Simulation summary

Crystal	System	Theory	Remark	Segregation energy from the film's middle (negative if favorable) [eV per In]
freestanding ($\bar{1}$11)-oriented monoclinic ZrO$_{2}$ (P21/c) thin film with a thickness of 6 cation layers	no surface passivation, In incorporated on Zr sites of the uppermost cation layer, 2 per 44 Å² cell along with 1 oxygen vacancy	one-shot HSE06 on r²SCAN+rVV10 orbitals and geometries	the same calculation in r2SCAN+rVV10 missed its lab check	-0.799